Simulation summary

SbAsTa2O8 (space group P1, No. 1) by PBEsol -> computed smallest direct gap 2.545 eV